r2SCAN+rVV10 run on TaHfSe4 (P-3m1) finished: density of states within about 0.4 eV of the Fermi energy = 0.320 states/eV per atom